DFT results

PBE run on Zn3As2 (Ia-3), +1% biaxial strain in the (001) plane finished: ρ = 5.370 g/cm³, average nearest-neighbor distance = 2.489 angstrom, shortest As–X distance (X in the first shell) = 2.476 angstrom, largest As–ligand distance in the first coordination shell = 2.589 angstrom, strain perpendicular to the (001) plane = -1.109 %; vs experimental value: unstrained Zn3As2 (phase not stated): density = 5.528 g/cm³ (298 K)
PBEsol run on ZnSr3HF7 (Amm2) finished: ρ = 4.308 g/cm³, average nearest-neighbor distance = 2.280 angstrom, lattice parameter a = 3.845 angstrom, unit-cell parameter b = 8.024 angstrom, unit cell dimension c = 11.55 angstrom, ⟨d⟩ from the Zn site to its 8 NNs = 2.291 angstrom
PBE run on delta2-MoN finished: ρ = 8.997 g/cm³, average nearest-neighbor distance = 2.175 angstrom, lattice parameter a = 2.919 angstrom, unit cell dimension c = 5.502 angstrom, ⟨d⟩ from the Mo site to its 6 NNs = 2.175 angstrom; vs experimental value: MoN (phase not stated): density = 9180 kg/m³, or 9.18 g/cm³
PBE run on Hg5S2Se2Te (I-4m2) finished: ρ = 7.392 g/cm³, average nearest-neighbor distance = 2.683 angstrom, lattice parameter a = 4.435 angstrom, unit cell dimension c = 30.90 angstrom, ⟨d⟩ from the Hg site to its 4 NNs = 2.705 angstrom
PBEsol run on CrP (P6_3/mmc) finished: ρ = 5.800 g/cm³, average nearest-neighbor distance = 2.299 angstrom, lattice parameter a = 3.037 angstrom, unit cell dimension c = 5.949 angstrom, ⟨d⟩ from the P site to its 6 NNs = 2.299 angstrom; vs experimental value: CrP (Pnma): density = 5.49 g/cm³ (theoretical density)
PBE run on B2 AuZn (Pm-3m), -1% biaxial strain in the (001) plane finished: ρ = 13.43 g/cm³, average nearest-neighbor distance = 2.762 angstrom, shortest Zn–X distance (X in the first shell) = 2.762 angstrom, largest Zn–ligand distance in the first coordination shell = 2.762 angstrom, strain perpendicular to the (001) plane = 2.041 %
PBEsol run on EuTiO3 (Pm-3m), +1.5% biaxial strain in the (001) plane finished: ρ = 6.903 g/cm³, average nearest-neighbor distance = 2.107 angstrom, shortest Eu–X distance (X in the first shell) = 2.752 angstrom, largest Eu–ligand distance in the first coordination shell = 2.784 angstrom, strain perpendicular to the (001) plane = -0.841 %; vs experimental value: unstrained EuTiO3 (perovskite type, Pm-3m): density = 6.952 g/cm³ (X-ray cell volume)
PBE+D3(BJ) run on MoWP2Br2 (P-6m2) finished: ρ = 7.731 g/cm³, average nearest-neighbor distance = 2.538 angstrom, lattice parameter a = 3.196 angstrom, unit cell dimension c = 12.18 angstrom, ⟨d⟩ from the Br site to its 3 NNs = 2.630 angstrom